A Sn(Bi) center in orthorhombic BiSbSe3 [Pnma] (in the growth environment that most promotes this defect) was studied in r²SCAN+rVV10 with HSE06 band edges (remark: further charges may be stable), where its E_form (E_F at midgap) equals 0.38 eV.

Within r²SCAN, the (110) surface of TiW4B6 [Cmmm] (ending in B over W, B and Ti) is found to have a workfunction of 4.65 eV.

A P(Si) center in orthorhombic Ca2Si [Pnma] (in the growth environment that most promotes this defect) was studied in r²SCAN with HSE06 band edges (remark: further charges may be stable), where its E_form (E_F at midgap) equals 0.05 eV.

Within r²SCAN, a LaScSi(001) slab [I4/mmm] (La-terminated, with Si beneath) is found to have a surface energy of 0.62 J m⁻².

Ge and S on each other's sites in GeS2 [P42/nmc] (charge: 0) was studied in r²SCAN+rVV10, where its total energy change on exchanging the positions of two nearby atoms equals 3.44 eV.

A neutral Ru vacancy in CoRu [Pmma] (Ru-rich) was studied in r²SCAN, where its E_f (unrelaxed) equals 2.06 eV and its change in net magnetic moment equals 0.1 μ_B.

A Ho(K) center in Rb2K2OI2 [I4/mmm] was studied in r²SCAN+rVV10 with HSE06 band edges (remark: further charges may be stable), where its number of unpaired spins in the +2 charge state (4f electrons not counted) equals 0.00, its number of unpaired spins in the +1 charge state (4f electrons not counted) equals 1 and its number of unpaired spins in the 0 charge state (4f electrons not counted) equals 0.00.

Within HSE, interstitial H in Ca8AsP3I4 [R-3m] is found to have a (+/-) CTL above the VBM of 1.47 eV and a (+/-) CTL below the CBM of 0.80 eV.

Within r²SCAN, a neutral Ga vacancy in chalcopyrite AgGaSe2 [I-42d] (Ga-rich) is found to have a formation energy of 3.85 eV.

The (110) surface of antifluorite Rb2O [Fm-3m] (ending in Rb2O over Rb2O) was studied in r²SCAN+rVV10, where its surface energy equals 0.39 J m⁻².

Within r²SCAN, a MgZn2-type SmOs2(10-11) slab (terminated by a half layer of Os, with SmOs beneath) is found to have a surface energy of 2.05 J m⁻².

Within r²SCAN, the (001) surface of ScCo2CP [Cmcm] (ending in half a plane of ScP over Co) is found to have a surface energy of 2.24 J m⁻².

a Ba2MnO3(010) slab [C2/c] (terminated by a half layer of Mn4O2, with 2 O beneath, from the bulk band edges) was studied in r²SCAN+U, where its CBM depth below vacuum equals 0.51 eV.

Within PBE0, the Mg(Zn)-N(O) complex in ZnO (remark: the host may rearrange around Mg_Zn–N_O(+3)) is found to have a (3+/0) CTL above the VBM of 0.85 eV.

The C(O)-Ca(Ga) complex in monoclinic Ga2O3 was studied in r²SCAN (remark: the host may rearrange around C_O–Ca_Ga(+3); C_O–Ca_Ga(+3) may not be converged), where its binding energy of the complex for C(O)^{4+} + Ca(Ga)^{-} → (C(O)-Ca(Ga))^{3+} (> 0 is attractive) equals 1.40 eV.

A Sb(i) center in ScSbSe3 [R3m] was studied in r²SCAN+rVV10 with HSE06 band edges (remark: further charges may be stable), where its number of singly occupied orbitals in the +3 charge state equals 0.00, its number of singly occupied orbitals in the -1 charge state equals 0.00 and its number of singly occupied orbitals in the -2 charge state equals 1.

Within r²SCAN with HSE06 band edges, a Mg(Cu) center in Na2CuH3 [Cmce] is found to have an emission FWHM at 300 K for hole capture in charge state 0 of 0.75 eV.

beta-Bi2Ti4O11 was studied in r²SCAN, where its ΔH_f equals -2.75 eV per atom.

a Na2UTe2O10(001) slab [C2/m] (O-terminated, with Te beneath) was studied in r²SCAN, where its outward shift δz of outer O atoms with respect to mid-slab equals 0.62 Å.

Within r²SCAN with HSE06 band edges, a Va(Mg) center in MgGeO3 [Pbca] (8c position, (x, y, z) = (0.16, 0.12, 0.51)) (remark: further charges may be stable) is found to have an E_ZPL (electron capture, initial charge -1) of 2.54 eV, a structural relaxation energy after a defect of charge -1 captures an electron of 1.27 eV, a mean phonon energy of the q → q − 1 electron-capture transition with q = -1 of 65 meV, a Huang–Rhys factor S (lower bound, electron capture, q = -1) of 19.6, a configuration-coordinate crossing-point barrier for electron capture by the -1 charge state of 0.32 eV and a vertical emission energy for radiative electron capture by the -1 state of 1.27 eV.

a Pd(NO3)2(001) slab [P2_1/c] (O-terminated, with O beneath, from the bulk band edges) was studied in r²SCAN+rVV10, where its ionization potential equals 7.04 eV.

Within r²SCAN with HSE06 band edges, Mg vacancy in Cs4Mg3H10 [Cmce] (site 8f at 0 0.12 0.84) is found to have a (2+/0) CTL above the VBM of 1.94 eV, a (2+/0) CTL below the CBM of 2.33 eV, a (0/2-) CTL above the VBM of 3.01 eV and a (0/2-) CTL below the CBM of 1.26 eV.

Within r²SCAN+rVV10 with HSE06 band edges, O on As's site in BaGa2As2 [P21/c] (site 4e at 0.29 0.11 0.97) is found to have a (-/2-) CTL above the VBM of 1.48 eV, a (-/2-) CTL below the CBM of 0.25 eV, a (2-/3-) CTL above the VBM of 1.49 eV and a (2-/3-) CTL below the CBM of 0.24 eV.

Within r²SCAN, the (20-21) surface of CaPt3Ga2 [P6/mmm] (ending in half a plane of Ca over Ga) is found to have a surface energy of 1.30 J m⁻².